[DFT-HSE06] Au₅Ag₄In₂ (Pbam), point defect V_Au⁰ (next to 8 Ag and 4 Au), 44-atom host supercell, chemical potentials taken from the elemental phases (remark: doubtful: it includes the strain energy of another functional's geometry): energy of formation = 0.7 eV
[DFT-PBEsol] Y₆SiTe₃S₂ (C2/m), point defect V_S⁰, 36-atom supercell: DOS near EF (about ±0.4 eV) = 0.406 states/eV per atom
[HISS] BaPdGa6 (P4/mmm): DOS near EF (about ±0.4 eV) = 0.238 states/eV per atom
[DFT-r2SCAN] CdSn₄Te₅ (I4), (110) facet, thickness t = 7.0 Å: electron affinity (EA) = 3.8 eV
[DFT-r2SCAN] Pb8Te7Se (Fmm2): ΔH_mix relative to PbTe (Cmcm) and PbSe (Cmcm) = 5.684 meV per atom
[DFT (LDA)] Co₃NiAs₃S₅ (R3), point defect Cu_Co, on 1 of 6 sublattice sites (remark: doubtful: it includes the strain energy of another functional's geometry): substitutional energy = 1.5 eV
[mBEEF] SnGe₂Te₃ (P3m1), point defect V_Ge⁰ (site 2 of 2), 24-atom host supercell, chemical potentials taken from the elemental phases (remark: doubtful: it includes the strain energy of another functional's geometry): energy of formation = 0.1 eV
[vdW-DF3-opt2] MgPtAs (F-43m), (110) surface, 10.7 Å film: work function φ = 4.5 eV
[rVV10] ordered W₀.₅Mo₀.₅S₁.₅Se₀.₅ (P2/m), two-dimensional crystal, 1-layer-thick film: electron effective mass = 0.45 m_0
[SCAN+rVV10] Hf₂Ta₂C₃ (C2/m), (001) facet, thickness t = 10.6 Å: work function φ = 4.0 eV
[PET-OMAD-S (machine-learned potential)] NbWCo₄ (P3̄m1), point defect Ti_Nb, on 1 of 6 sublattice sites: substitutional energy = -0.4 eV
[DFT-PBEsol] Sr3V2O8 (R-3m), Rb substituting for Sr (6-fold site), 1 in 12: substitutional energy = 5.3 eV
[DFT-HSE06] CaMg₅As₄ (P3̄m1), (112̄0) facet, thickness t = 4.3 Å: calculated lowest direct bandgap = 1.804 eV
[DFT-r2SCAN] Ca6FeN5 (P63/mcm), neutral N interstitial, 24-atom cell: greatest distance moved by any host atom = 0.343 Å
[DFT-HSE06] alpha-BaCu₂Se₂, (001) facet, thickness t = 10.6 Å: electron affinity (EA) = 1.8 eV
[PET-OMat-S (machine-learned potential)] Co2AlGe (Fm-3m), neutral Al-on-Co antisite, 32-atom cell, from the pure elements: energy of formation = 1.8 eV